Within r²SCAN+rVV10, AlN(10-10) slab, initially bare, with F surface coverage of 4.3 atoms per square nanometre (0.93 nm² surface cell) (remark: a rebuilt layer, which a real surface needn't reach) is found to have a mean QTAIM (Bader) atomic charge of added F bonded to 1 Al of -0.89 e and a d(F-Al), mean for added F bonded to 1 Al of 1.655 Å.
Vacancy-mediated migration of Pt in cubic tungsten [Pm-3n] (on the W sublattice, in a pair with one W vacancy) was studied in r²SCAN (remark: not checked against measurements), where its migration energy for three-dimensional diffusion equals 3.68 eV, its maximum saddle-point energy of the dopant-moving jumps, with the lowest dopant–vacancy pair as zero equals 3.05 eV and its E$_b$(solute–vacancy), with E$_b$ > 0 for attraction equals 0.45 eV.